Simulation summary

Q: What does PBEsol on HSE06 geometries give for Al on Zr's site in monoclinic ZrO2 (space group P21/c) (charge +1, spin 1, about C1 symmetry, nucleus: Zr with 7 O at 2.03 to 2.28 Å, 2.28 Å from the atom with the most spin) (remark: a lower, rearranged state exists)?
A: The CQ(⁹¹Zr) is -42.6 MHz and the integrated spin magnetization in the atom's Voronoi volume is -0.019 electrons.